Calculated properties

According to r2SCAN, D019 WIr$_3$ has a heat of formation of -0.4 eV per atom. At the r2SCAN level, a (11$\bar{2}$0) slab of Hf$_4$AuC$_2$P in No. 187 (8.3 Å thick) shows an electron work function of 3.8 eV. According to PBEsol, a (11$\bar{2}$0) slab of Sc$_6$BiO$_{12}$ in No. 148 (9.4 Å thick) has a density of states within about 0.2 eV of the Fermi energy of 0.608 states/eV per atom. According to MACE-MPA-0 (machine-learned potential), the (001) surface of Rb2CoF4 in I4/mmm (13.7 Å film) has a surface energy per unit area of 0.1 J m⁻². At the PBEsol+D3(BJ) level, LiC$_2$H$_3$O$_5$ in No. 1 shows a computed widest band gap in the vicinity of the Fermi level of 3.352 eV and a computed energy separation between the highest filled and lowest empty states of 3.352 eV. According to rev-vdW-DF2, a nanosheet of ZrNbSe$_4$ in No. 10 (2 layers thick) has an electron work function of 5.3 eV. According to PBEsol, an Ir$_{\mathrm{Rh}}$ center in KRhTe$_2$ in No. 164 (1 out of 9) has a ΔE$_{sub}$ of 0.4 eV. At the PBEsol level, a Cl$_{\mathrm{C}}$ center in Mo$_2$GaC MAX phase in No. 194 (1 out of 8) shows a density of states within about 0.4 eV of the Fermi energy of 0.574 states/eV per atom. According to r2SCAN+SOC, Ag substituting for Pt (site 2 of 3) in Ca2Pt4ZnSi3 in P-4m2 (1 in 16) (remark: doubtful: it includes the strain energy of another functional's geometry) has a ΔE$_{sub}$ of 1.6 eV. According to PBEsol, In$_2$AlGa$_3$P$_4$As$_2$ in No. 5 has a harmonic mean of the directional hole effective masses of 0.165 m_e, a Hill-averaged shear modulus G$_H$ of 39.90 GPa, a Hill Young's modulus E$_H$ of 101.4 GPa, a maximum phonon frequency at Γ (simulation cell) of 405.4 1/cm, a ΔE$_{mix}$ vs. Imm2 InAl$_2$P$_2$As and Imm2 InGa$_2$P$_2$As of -1.111 meV atom⁻¹ and a ν$_H$ of 0.270. At the PET-MAD-S 1.6 (machine-learned potential) level, a Br$_{\mathrm{Te}}$ center (8-fold site) in Ni$_6$SbTe$_2$ in No. 107 (1 out of 8) shows a ΔE$_{sub}$ of 1.2 eV. At the LDA level, a (11$\bar{2}$0) slab of NaBC in No. 194 (7.0 Å thick) (remark: doubtful: it includes the strain energy of another functional's geometry) shows a surface energy per unit area of 1.7 J m⁻². According to HSE06, Ba$_3$MgTaNbO$_9$ in No. 156 has a computed widest band gap in the vicinity of the Fermi level of 4.514 eV and a computed energy separation between the highest filled and lowest empty states of 4.514 eV. According to LDA, a (010) slab of CsRb$_4$F$_5$ in No. 12 (8.0 Å thick) has an E$_{vac}$ − E$_{VBM}$ of 5.1 eV. At the PBEsol level, a (001) slab of ZrCo$_4$Ge$_6$ in No. 121 (12.8 Å thick) shows a surface energy per unit area of 1.4 J m⁻². According to r2SCAN+SOC, Pb substituting for Bi (site 2 of 2) in La4Bi3Te in I4/mmm (16.7% Pb) has a density of states within about 0.4 eV of the Fermi energy of 0.298 states/eV per atom. According to HISS, a (100) slab of Ti$_3$TaW$_4$ in No. 35 (4.7 Å thick) has a computed E$_{gap}$ of 0.0 eV. According to r2SCAN, a (001) film of TiTa2W8 (about 14 Å thick (on the ordered crystal's own axes)) has an electron work function of 4.0 eV. At the HSE06 level, a Pb$_{\mathrm{Ga}}$ center in 3R-AgGaO$_2$ (1 out of 13) shows a computed widest band gap in the vicinity of the Fermi level of 1.412 eV and a computed energy separation between the highest filled and lowest empty states of 0.000 eV. Measurements on undoped AgGaO2 (α, delafossite, R-3m) find a band gap of 2.38 eV. At the sX-LDA level, a neutral Cd-on-Zn antisite (site 2 of 2) in CdHgZn2S4 in Pm (32-atom cell) shows a computed widest band gap in the vicinity of the Fermi level of 1.539 eV and a computed energy separation between the highest filled and lowest empty states of 1.539 eV. According to PET-MAD-S 1.6+D3(BJ) (machine-learned potential), a Si$_{\mathrm{P}}$ center in Zn$_2$Sn$_2$PAs$_3$ in No. 5 (1 out of 4) has a ΔE$_{sub}$ of 1.4 eV. At the HSE06 level, a Sb$_{\mathrm{Bi}}$ center in Pd$_3$Bi$_2$S$_2$ in No. 199 (1 out of 8) shows a ΔE$_{sub}$ of 0.1 eV. At the PBEsol level, the (110) surface of TaNbCo in Fmmm (4.3 Å film) shows a surface energy per unit area of 2.9 J m⁻². According to r2SCAN+rVV10, InAlS2 in Pnma has a computed widest band gap in the vicinity of the Fermi level of 1.160 eV and a computed energy separation between the highest filled and lowest empty states of 1.160 eV. According to r2SCAN+D3(BJ)+SOC, CdHgZn$_3$Te$_5$ in No. 8 (remark: doubtful: it includes the strain energy of another functional's geometry) has a heat of formation of -0.4 eV per atom. At the optB88-vdW level, a Vac$_{\mathrm{As}}^{0}$ center (site 2 of 3) in La$_8$As$_5$S$_3$ in No. 166 (32-atom simulation cell) shows a density of states within about 0.4 eV of the Fermi energy of 0.416 states/eV per atom. According to vdW-DF-cx, an Ag$_{\mathrm{Pd}}$ center in δ-Pd$_2$Al$_3$ (1 out of 18) (remark: doubtful: it includes the strain energy of another functional's geometry) has a ΔE$_{sub}$ of 1.7 eV. At the PBEsol level, Y$_8$GeAs$_3$Te$_3$ in No. 166 shows a density of states within about 0.4 eV of the Fermi energy of 0.438 states/eV per atom. At the HSE06 level, a (010) slab of MnPt$_5$ in No. 65 (11.7 Å thick) (remark: doubtful: it includes the strain energy of another functional's geometry) shows a surface energy per unit area of 1.9 J m⁻². According to r2SCAN, a (110) slab of TaMo in No. 47 (11.7 Å thick) has an electron work function of 4.0 eV. According to HISS, Cr$_4$AlB$_6$ in No. 65 has a density of states within about 0.4 eV of the Fermi energy of 0.201 states/eV per atom. At the HSE06 level, a Ga$_{\mathrm{Sn}}$ center in SnGe$_2$Si$_5$ in No. 38 (1 out of 4) (remark: doubtful: it includes the strain energy of another functional's geometry) shows a ΔE$_{sub}$ of 0.0 eV.